## Ruddlesden-Popper Ba2PbO4 [I4/mmm, tetragonal], [001], [110] shear strain component = +1.8%
PBEsol+D3(BJ) results
strain energy per atom: 0.726 meV/atom
shear stress τ: 0.737 GPa

## CrMoN2 [P3m1, trigonal], (0001) in-plane biaxial strain of -0.5%
PET-OMat-S (machine-learned potential) results
strain energy per atom: 0.855 meV/atom
average of the two in-plane principal stresses (tension taken as positive): -3.110 GPa